DFT results

According to RPBE, tetragonal Hf2Si (I4/mcm) (remark: +1.59 eV and +1.26 eV on other faces) has an adsorption energy of H less that of Cl by RPBE of 1.39 eV.